| formula | symmetry | functional | result |
|---|---|---|---|
| orthorhombic ordered Ba0.5Sr0.5O2 | Cmmm, orthorhombic | BEEF-vdW | directional harmonic mean hole mass ⟨1/mh*⟩⁻¹ 2.935 m_e |
| ilmenite CdSnO3 | R-3 | DFT (LDA) | V/N 12.7 Å3/atom |